With r2SCAN meta-GGA, we obtain for an O atom (bonded to 2 Ga and 1 Zn; to 1 In and 2 Ga without the defect; 3.17 Å from the defect) at an O vacancy holding two H (charge 0; as two H on metals; the missing O was bonded to 2 In and 2 Zn; nearest metals In at 2.2 Å, In at 2.2 Å, Zn at 2.6 Å, Zn at 3.1 Å and In at 3.7 Å) in amorphous indium gallium zinc oxide with an atomic ratio of In:Ga:Zn = 2:1:2 (remark: such values missed their lab check; a learned potential made the glass) a NQCC C_Q for ¹⁷O of 4.30 MHz and a η (EFG) of 0.27. Calculations on an isolated slab with 6 metal-atom layers built from bulk ferroelectric Pca21 ZrO₂ in the (001) orientation (polar axis c, with 1 × (OH⁻ added on the positive face and H⁺ added on the negative face) per 27 Å² cell) with PBEsol on r2SCAN+rVV10 geometries (remark: not checked against measurements; sensitive to the arrangement of H) yield a vacuum level difference between the polar faces (positive minus negative) of -0.01 eV. Calculations on the gas-phase reaction Cu(OAc) → Cu + OAc with a collision-limit estimate on r2SCAN-D4//PBE0-D3(BJ) (remark: not checked against measurements) yield an upper-limit estimate of log10(k∞ / s⁻¹) at T = 200 °C of -17.7, an upper-limit estimate of log10(k∞ / s⁻¹) at T = 300 °C of -11.7 and an upper-limit estimate of log10(k∞ / s⁻¹) at T = 400 °C of -7.6. With HSE06 on r2SCAN+rVV10 geometries, we obtain for vacancy-compensated ZB Al₀.₆₇Sc₀.₃₃N (2.08% of cation sites and 2.08% of N sites vacant) (stress-free, one quasi-random Al31Sc16N47 cell) (remark: not checked against measurements) a ΔE_VBM with respect to the wurtzite phase (aligned at anion sites) of 0.51 eV and a ΔEc relative to wurtzite (anion-aligned) of -0.32 eV. With PBE0-D3(BJ)//ωB97X-D3(BJ), we obtain for the gas-phase dissociative ionization e⁻ + HfF4(AsH3) → HfF3(AsH3) + F⁺ + 2 e⁻ (remark: not checked against measurements) an Eth (thermochemical, 0 K) of 24.22 eV. With DFT-LDA, we obtain for Mg and Ta co-doped wurtzite AlN (25% and 12.5% of cation sites, respectively) ((0001) film at 0% biaxial strain, one quasi-random Al30Mg12Ta6N48 cell, lowest unconstrained path found for polarization reversal in 48 formula units) (remark: not checked against measurements) a polarization switching barrier of 62.1 meV per formula unit. Calculations on the elementary step BH₂OC(CF₃)(CHC(CF₃)(O))* → BHOC(CF₃)(CHC(CF₃)(O))* + H* over the Ir(211) slab with harmonic transition-state theory on optB88-vdW//rev-vdW-DF2 (remark: the same calculation in rev-vdW-DF2 missed its lab check on barriers; the barrier may be far too high, as the path may not begin at the reactant's lowest pose) yield a log10 kb (s⁻¹ per site, unit coverages) at 300 °C of 3.3 and a base-10 logarithm of the reactive sticking coefficient at 300 °C of 0.0. Calculations on a surface Rh atom (bonded to 9 Rh, and to C and Si of the adsorbate; 0.3 Å above the adsorbate-free surface's top heavy atom) beside reacted SiMe3Cl (split into C2H6Si (on Rh), CH3 (on Rh) and Cl (on Rh)) on pristine Rh(111) (coverage 1.01 per nm²) with r2SCAN on r2SCAN+rVV10 geometries (remark: other products may be lower) yield a ground-state QTAIM charge of Rh of -0.22 e and a Bader charge on core-ionised Rh, counting the hole's positive charge of -0.29 e.